| crystal | case | functional | remark | result |
|---|---|---|---|---|
| Al diffusion along the coincidence interface of Rh(111) with β-Si3N4(0001) | matched at 25:3 surface cells, rotated by 30°, Si3N4 strained by 2% and 2% | RPBE | the same calculation in r2SCAN missed its lab check; an idealized interface | activation enthalpy of diffusion in the [-101] direction, including any defect formation enthalpy 2.42 eV; activation enthalpy of diffusion in the [1-21] direction, including any defect formation enthalpy 2.42 eV; activation energy in the easiest direction minus the bulk value -0.79 eV; minimum Qgb plus segregation energy, relative to lattice diffusion -1.15 eV |
| Si-N bond scission by aqueous H3PO4 in SiF3-NHSiH3 (a model cluster for Si3N4) | 6 additional explicit H₂O, etchant at 1 mol L⁻¹, associative reaction path | PBE0-D3(BJ)/SMD//B3LYP-D4 | this method missed its lab check | Gibbs energy change ΔG for forming the prereaction complex from the separated reactants at 25 °C 29.0 kJ/mol; Gibbs free energy change at 25 °C from the separated reactants to transition state 1 (Si-O bond-forming step) 38.5 kJ/mol; ΔG for forming the first intermediate, an adduct, from the separate reactants at 25 °C 13.6 kJ/mol; relative free energy of the second transition structure (H transfer) at 25 °C, with the sum of the isolated reactants set to zero 19.4 kJ/mol; Gibbs free energy change from the separated reactants to the second intermediate, an adduct, at 25 °C 2.5 kJ/mol; TS3 free energy referenced to the free reactants (Si-O bond making, 25 °C) 21.2 kJ/mol |